Calculated properties

When substitutional Nb on the Hf site (NbHf) in Sr7Hf(BO3)6 [R-3, #148] (optimal growth conditions for forming the defect) is calculated with r2SCAN with HSE06 band edges, the formation energy with Fermi level at valence band top (charge +1) is -3.01 eV, the formation energy with Fermi level at valence band top (charge 0) is 0.50 eV, the formation energy with Fermi level at valence band top (charge -1) is 4.92 eV, the formation energy with Fermi level at valence band top (charge -2) is 10.16 eV and the formation energy with Fermi level at valence band top (charge -3) is 17.07 eV.